First-principles data

harmonic transition-state theory on RPBE//rev-vdW-DF2 predicts that the surface reaction SiH3Cl* → SiH3* + Cl* on NiSi (111), Ni/Si-terminated, carrying 1.9 Cp per nm² beforehand (A = 1.54 nm²) has a log10 of the backward rate constant in s⁻¹ (300 °C, per site at unit coverages) of -3.1 and a log10 of the reaction probability per collision from the gas (300 °C, if the layer doesn't block it) of -8.2.
harmonic transition-state theory on RPBE//rev-vdW-DF2 gives the reaction Ir(cod)(Cp)* → Ir(Cp)* + cod* on Ir(211) (cod: 1,5-cyclooctadiene) (remark: the barrier may be far too high, as the path may not begin at the reactant's lowest pose; only an estimate, as no saddle converged) a log10 of the backward rate constant in s⁻¹ (300 °C, per site at unit coverages) of -43.1 and a log10 of the reaction probability per collision from the gas (300 °C) of -34.9.